DFT results

Calculations on Zn7Al3 (C2/m) with r2SCAN+SOC (remark: doubtful: it includes the strain energy of another functional's geometry) yield a formation enthalpy of 0.04 eV/atom.
With PET-MAD-S 1.6 (machine-learned potential), we obtain for SrAuBi (P-6m2, hexagonal) a formation enthalpy of -0.82 eV/atom.
With r2SCAN meta-GGA, we obtain for Ca4NiCu3 (Pmm2, orthorhombic) (remark: doubtful: it includes the strain energy of another functional's geometry) a formation enthalpy of -0.09 eV/atom.
Calculations on ReNiZn4Cd2 (P4/mmm, tetragonal) with MACE-MPA-0 (machine-learned potential) yield a formation enthalpy of 0.17 eV/atom.
Calculations on TiTaO4 (P21/c) with DFT (PBEsol) yield a formation enthalpy of -2.95 eV/atom.
Calculations on Pt3Ni3Mg2 (Pmmm, orthorhombic) with r2SCAN meta-GGA yield a formation enthalpy of -0.41 eV/atom.
With r2SCAN meta-GGA, we obtain for BaCa2NP (P4/mmm, tetragonal) a formation enthalpy of -1.01 eV/atom.
With r2SCAN meta-GGA, we obtain for TaPd2Cu (Fmmm, orthorhombic) a formation enthalpy of -0.32 eV/atom.
Calculations on SnF2O3S2 (P3121) with rev-vdW-DF2 yield a formation enthalpy of -1.26 eV/atom.
With DFT (PBEsol), we obtain for Li2HgSiSSe3 (Cm, monoclinic) a formation enthalpy of -0.75 eV/atom.
With r2SCAN-L, we obtain for TiSnS2Se2 (P-3m1, trigonal) (remark: doubtful: it includes the strain energy of another functional's geometry) a formation enthalpy of -0.86 eV/atom.
With rev-vdW-DF2, we obtain for MgIr2Si2 (Pmmn, orthorhombic) (remark: doubtful: it includes the strain energy of another functional's geometry) a formation enthalpy of -0.41 eV/atom.